{"compound": "Zn₅Zr₄Hf", "space_group": "P4/mmm, tetragonal", "method": "vdW-DF2", "computed gap between the highest occupied and lowest unoccupied levels [eV]": 0.000}
{"compound": "CaAs₂", "space_group": "Pnma, orthorhombic", "system": "Te_As (7-fold site), substitution level 1/16", "method": "r2SCAN-L", "computed gap between the highest occupied and lowest unoccupied levels [eV]": 0.000}